S diffusion along the (112̄1)[11̄00] symmetric tilt grain boundary in hcp Ru
functional: r²SCAN
remark: this method missed its lab check
energy of the substitutional S above the most stable state of S there: 0.00 eV
energy of the pair of substitutional S and a vacancy on Ru sites above the most stable state of S there: 1.23 eV
energy of the S interstitial or interstitialcy above the most stable state of S there: 2.13 eV

S diffusion along the Σ9 (114)[1-10] symmetric tilt grain boundary in fcc Cu
functional: RPBE
remark: the same calculation in r2SCAN missed its lab check
energy of the substitutional S above the most stable state of S there: 0.00 eV
energy of the pair of substitutional S and a vacancy on Cu sites above the most stable state of S there: 0.41 eV
energy of the S interstitial or interstitialcy above the most stable state of S there: 0.71 eV